Calculated properties

r2SCAN+rVV10 run on CCa2Mn2Si2 [No. 139] finished: logarithmic volume derivative of the magnetic moment = 0.78, bulk modulus of elasticity = 69.9 GPa
r2SCAN+rVV10 run on C9H9N5O [No. 2] finished: calculated E_gap = 1.70 eV
r2SCAN run on AsNdORu [No. 129] finished: volume-normalised absorption cross-section of a small spherical particle in water over 400–700 nm = 13 μm²/μm³, volume-normalised absorption cross-section of a small spherical particle in water over 700–1350 nm = 3.3 μm²/μm³
r2SCAN run on InRhSc2 [No. 123] finished: indium electric field gradient (Vzz) = -7.49 ×10²¹ V/m², η of the EFG at In = 0.00, magnitude of the In quadrupole coupling constant = 140 MHz, position of the highest-frequency peak in the indium NQR spectrum = 23.3 MHz
r2SCAN run on CoNbP2 [No. 62] finished: Fermi-level density of states = 0.47 per eV per atom
r2SCAN shifted to the HSE06 gap run on F2La3NbO4Se2 [No. 62] finished: n (E ∥ a, λ = 589 nm) = 2.42, refractive index n along [010] at λ = 589 nm = 2.40, nc(589 nm) = 2.35
r2SCAN run on Hf2S4Ti [No. 12] finished: Fermi-level density of states = 0.35 per eV per atom
r2SCAN run on MgAgZn [Imma] finished: 4d orbital population per Ag atom (occupied states) = 9.9, mean energy of the filled silver 4d states measured from the Fermi level = -5.38 eV, 3d orbital population per Zn atom (occupied states) = 10, mean energy of the filled zinc 3d states measured from the Fermi level = -7.63 eV
r2SCAN+rVV10 run on C14H11CrNO2 [No. 2] finished: m*h (24° off [1−10]) = 17 mₑ, mh at 12° to [001] = 30 mₑ
r2SCAN+rVV10 run on C5H7N3O3 [No. 14] finished: shortest H–N bond length = 1.01 Å, shortest C–H bond length = 1.08 Å, shortest O–N bond length = 1.24 Å, shortest C–N bond length = 1.33 Å
r2SCAN run on Sm3Si2O8Cl [Pnma] finished: E_form = -3.48 eV per atom
r2SCAN + spin-orbit coupling run on Fe4TaV [No. 216] finished: spin-only saturation magnetization μ₀M_s = 0.85 T
r2SCAN+rVV10 run on Ag2Br8Po [No. 12] finished: silver electric field gradient (Vzz) = 10.7 ×10²¹ V/m², η of the EFG at Ag = 0.43, polonium electric field gradient (Vzz) = 9.19 ×10²¹ V/m², η of the EFG at Po = 0.77
r2SCAN+rVV10 run on Bi3Fe2La7 [No. 65] finished: shortest La–Fe bond length = 2.48 Å, shortest La–Bi bond length = 3.52 Å
r2SCAN+U shifted to the HSE06 gap run on CoO3Ra [No. 194] finished: n(E ⊥ c) at 589 nm = 2.31, nc(589 nm) = 2.66
r2SCAN+rVV10 shifted to the HSE06 gap run on AsK2Rb4Sb [No. 187] finished: n(E ⊥ c) at 589 nm = 2.56, nc(589 nm) = 2.58